compound	space group	system	experiment	theory	remark	result
B20 cobalt monogermanide	-	-	-	r²SCAN	doubtful: it includes the strain energy of another functional's geometry	energy of formation -0.05 eV/atom
Mo3ReS5Se3	Cm	+1.2% biaxial strain in the (100) plane	-	PBE+D3(BJ)	-	lattice constant a 25.19 Å; lattice constant b 3.211 Å; lattice constant c 5.580 Å; density 6.574 g/cm³; mean distance to the nearest neighbour 2.429 Å; shortest distance from Mo to its first shell of neighbours 2.400 Å
SnHfSi$_{2}$O$_{8}$	No. 47	-	-	WC	doubtful: it includes the strain energy of another functional's geometry	energy of formation -2.41 eV/atom
Na3Mn6O13	C2/m	-	-	PBE+U	-	largest spin moment on one atom 3.420 μB
2H-silicon carbide	No. 186	-	band gap 3.3 eV (2H)	GW (G0W0@PBE)	-	computed band gap 3.12 eV
TaNbCN	No. 123	ε$_{biax}$ = -1.2% in the (001) plane	-	GGA-PBE	-	density of states within about 0.2 eV of the Fermi level 0.381 states/eV per atom; mean Fermi velocity 8.663 10⁵ m/s; energy relative to the unstrained cell 8.353 meV/atom; mean in-plane stress, positive in tension -10.01 GPa
Nb$_{4}$TiC$_{2}$N$_{3}$	No. 187	-	-	rSCAN	-	net moment 0.02 μB/atom
Mg3SSeTe	P3m1	-	-	r²SCAN	-	volume 27.3 Å³/atom